Within HSE06, MgNi2O4 (space group I41/a) is found to have a calculated smallest valence-to-conduction band separation at the same k-point of 2.41 eV.
Within HSE06, Fr3Mn2Br7 (space group I4/mmm) is found to have a calculated smallest valence-to-conduction band separation at the same k-point of 4.56 eV and a calculated band gap with SOC of 4.27 eV.